DFT results

crystal  space group  system  theory  remark  result
junction between InAs and AlAs1−xSbx (x = 0.75), pseudomorphic on AlSb(001)  -  -  HSE06 + spin-orbit coupling  -  conduction band offset (second layer relative to the first layer) 1.21 eV; valence band offset (first layer relative to the second layer) -0.0823 eV; calculated bandgap of the first layer 0.175 eV; calculated bandgap of the second layer 1.30 eV
ZrS2(0001) [P-3m1] on an InN(11-20) [P63mc] substrate, lattice match 3  -  -  r²SCAN+rVV10  -  ideal work of separation 0.618 J/m²; shortest nearest-neighbor distance across the interface 2.02 Å; interface dipole 0.558 eV
Al(100) [Fm-3m] on a LaOBr(001) [P4/nmm] substrate  -  -  r²SCAN+rVV10  this method failed a lab check: work of separation  ideal work of separation 0.246 J/m²
Cr(100) [Im-3m] on an Al2O3(100) [C2/m] substrate  -  -  r²SCAN+rVV10  -  shortest nearest-neighbor distance across the interface 2.09 Å; interface dipole 1.61 eV
Im-3m Cs(110) on Pm-3n Mo3Ge(110)  -  -  r²SCAN+rVV10  -  ideal work of separation 0.999 J/m²; shortest nearest-neighbor distance across the interface 3.57 Å; Φ(film) − Φ(substrate) -2.45 eV
CaIr2Be3  P6/mmm  -  GGA-PBEsol  -  atomic volume 13.6 Å3/atom
Ga4Hf8N  #123  -  r²SCAN  -  bulk modulus B 134 GPa
ZnCr2O4(110) [Fd-3m] on an InP(110) [F-43m] substrate  -  -  r²SCAN+rVV10  -  ideal work of separation 1.44 J/m²; shortest nearest-neighbor distance across the interface 2.18 Å; interface dipole 0.401 eV
Im-3m W(111) on I4/mmm MoSi2(110)  -  -  r²SCAN+rVV10  -  ideal work of separation 4.60 J/m²; shortest nearest-neighbor distance across the interface 2.37 Å; Φ(film) − Φ(substrate) 0.0604 eV
MgBe2N2(10-11) [P-3m1] on an AgAlTe2(101) [I-42d] substrate  -  -  r²SCAN+rVV10  -  ideal work of separation 0.443 J/m²; shortest nearest-neighbor distance across the interface 1.89 Å; interface dipole -1.31 eV
HfRu(100) [Pm-3m] on a HfN(100) [Fm-3m] substrate  -  -  r²SCAN+rVV10  -  ideal work of separation 5.62 J/m²; shortest nearest-neighbor distance across the interface 2.13 Å; Φ(film) − Φ(substrate) 1.86 eV
Au(111) [Fm-3m] on a Mg3Sb2(0001) [P-3m1] substrate  -  -  r²SCAN+rVV10  -  shortest nearest-neighbor distance across the interface 2.63 Å; interface dipole 1.64 eV
Pm-3m KMgF3(100) on I4/mmm Sr2TiO4(001)  -  -  r²SCAN+rVV10  -  ideal work of separation 1.97 J/m²; shortest nearest-neighbor distance across the interface 1.99 Å; interface dipole 0.945 eV
Pbcn W2C(101) on F-43m HfPdSn(110)  -  -  r²SCAN+rVV10  this method failed a lab check: work of separation  ideal work of separation 3.72 J/m²
Ge(110) [Fd-3m] deposited on RbLaO2(10-14) [R-3m]  -  -  r²SCAN+rVV10 with HSE06 band edges  -  valence band offset (film relative to the substrate) 1.91 eV; conduction band offset (film relative to the substrate) -2.17 eV
MoS2(0001) [P63/mmc] on a CaP(10-10) [P-62m] substrate  -  -  r²SCAN+rVV10  -  ideal work of separation 0.679 J/m²; shortest nearest-neighbor distance across the interface 2.86 Å; interface dipole 1.63 eV
CaF2(111) [Fm-3m] on a Sb2Te3(0001) [R-3m] substrate  -  -  r²SCAN+rVV10  -  ideal work of separation 0.207 J/m²; shortest nearest-neighbor distance across the interface 3.25 Å; interface dipole -0.165 eV
Al0.0625Ga0.9375As/In0.125Al0.875As0.0625P0.9375 on GaAs(001)  -  -  HSE06 + spin-orbit coupling  -  conduction band offset (second layer relative to the first layer) -0.243 eV; valence band offset (first layer relative to the second layer) 0.817 eV; calculated bandgap of the first layer 1.37 eV; calculated bandgap of the second layer 1.95 eV
GaNiHf6Sb (12-31) surface  #174  no spin  r²SCAN  -  specific surface energy 1.97 J/m²
BaMoO4(001) [I41/a] on a SrTiO3(100) [Pm-3m] substrate  -  -  r²SCAN+rVV10  -  ideal work of separation 1.19 J/m²; shortest nearest-neighbor distance across the interface 2.16 Å; interface dipole -0.515 eV
LaRh(010) [Cmcm] contact to CaF2(111) [Fm-3m]  -  -  r²SCAN+rVV10 with HSE06 band edges  this method failed a lab check: a barrier's change between two metals on one substrate  Schottky barrier height for electrons 1.85 eV; Schottky barrier height for holes 7.64 eV
R-3m MgB9N(0001) on R-3c LaAlO3(0001)  -  -  r²SCAN+rVV10 with HSE06 band edges  -  valence band offset (film relative to the substrate) 2.49 eV; conduction band offset (film relative to the substrate) -0.397 eV
GaN(11-20) [P63mc] on a BeSe(110) [F-43m] substrate  -  -  r²SCAN+rVV10  -  ideal work of separation 0.817 J/m²; shortest nearest-neighbor distance across the interface 1.59 Å; interface dipole -1.12 eV
junction between AlAs1−xSbx (x = 0.625) and Hg0.3125Zn0.6875Se0.3125Te0.6875, pseudomorphic on ZnTe(110)  -  -  HSE06 + spin-orbit coupling  this method failed a lab check: barrier for electrons  conduction band offset (second layer relative to the first layer) -0.607 eV